DFT results

Within PBEsol, alpha-GeTe [R3m] is found to have an elastic constant C33 of 54.5 GPa, an elastic constant C44 of 40.9 GPa and an elastic constant C66 of 44.1 GPa.